Simulation summary

Compound; Case; Theory; Remark; Mixing energy relative to isostructural NbSSe and NbTeSe sheets [meV/atom]
Nb₄TeS₃Se₄; two-dimensional structure; SevenNet-l3i5 (machine-learned potential); doubtful: the cell and its end members may not have kept one structure; -13.10